Simulation summary

We ran GGA-PBEsol on ordered Zn₀.₇₅Hg₀.₂₅S₀.₇₅Se₀.₂₅ (space group Pm) and found that its hole effective mass m_h* harmonically averaged over directions is 0.254 m0, its Voigt–Reuss–Hill shear modulus is 26.44 GPa, its Young's modulus E in the Hill approximation is 70.28 GPa, its highest Γ-point phonon frequency of the simulation cell is 313.0 cm-1, its ν_H is 0.329 and its longitudinal sound velocity v_l (polycrystalline) is 4.321 km/s. In the lab, unstrained Ca2Ta2O7 (monoclinic weberite polytype) shows a static permittivity of 22.6 (ceramic, microwave frequency, corrected for porosity). When Ca2Ta2O7 (space group Fd-3m) (-3% uniaxial strain along [111]) is calculated with r²SCAN, the total (electronic + ionic) dielectric constant is 81.6. When MgSc₂GeO₆ (space group P3̄m1) (-1.6% biaxial strain in the (0001) plane) is calculated with SevenNet-l3i5 (machine-learned potential), the volume is 12.7 Å³/atom. We ran r2SCAN+D3(BJ) on LiMgBi (space group P63mc) and found that its volume is 25.0 Å³/atom.